Calculated properties

transition-state theory on HSE06-D3(BJ)//r²SCAN+rVV10 with a CCSD(T) cluster correction predicts that the etch step (*Ge)GeCl3 + Cl(g) → *Ge• + GeCl4(g) (Cl• breaking the last Ge-Ge back bond; once the site has reacted with 2 Cl2) on Si0.5Ge0.5(100)-(2×1), with one Cl on each dimer atom (at a site where one Ge atom starts bonded to Cl at 2.17, Cl at 2.17, Cl at 2.18, Ge at 2.57 Å, 1.22 nm² cell) (remark: this method missed its lab check on barriers; a lower path may exist; includes the strain of a crowded layer; one random arrangement of the alloy; semilocal DFT tends to lower or remove radicals' barriers; without the halogen atom's spin-orbit coupling) has a log10 of the rate of crossing the barrier in s⁻¹ (from the gas at 1 Torr, per free site, 25 °C) of -4.5, a log10 of the rate of crossing the barrier in s⁻¹ (from the gas at 1 Torr, per free site, 250 °C) of -0.8 and a log10 of the rate of crossing the barrier in s⁻¹ (from the gas at 1 Torr, per free site, 600 °C) of 1.3.